{"compound": "Zr2Sb", "space_group": "C2/m, monoclinic", "method": "DFT-r2SCAN", "Zr 4d contribution to N(E_F) in states per eV per Zr atom": 0.71, "Sb 5s contribution to N(E_F) in states per eV per Sb atom": 0.007, "Sb 5p contribution to N(E_F) in states per eV per Sb atom": 0.062}
{"compound": "InCaF5", "space_group": "Immm, orthorhombic", "method": "DFT-HSE06", "theoretical band-gap energy [eV]": 7.36}